Computed values

Formula, Method, Remark, Result
gas-phase oxidative addition MoHCp(CO)2 + HI → MoH2CpI(CO)2, collision theory for hard spheres 5 Å across, "not checked against measurements; no saddle was found, and the real rate may be far lower; may be far slower at low pressure", log10 of an upper bound on the high-pressure-limit rate coefficient in cm³ molecule⁻¹ s⁻¹ at 100 °C -9.6; log10 of an upper bound on the high-pressure-limit rate coefficient in cm³ molecule⁻¹ s⁻¹ at 200 °C -9.6; log10 of an upper bound on the high-pressure-limit rate coefficient in cm³ molecule⁻¹ s⁻¹ at 300 °C -9.5; log10 of an upper bound on the high-pressure-limit rate coefficient in cm³ molecule⁻¹ s⁻¹ at 400 °C -9.5
*CH₃CH(CH₃)NH → *CH₃CH(CH₃)N + *H on Ni₂Al₃(101̄1) (Al-terminated), RPBE//rev-vdW-DF2, not checked against measurements, "surface reaction energy ΔE, each adsorbate in its own cell 0.20 eV"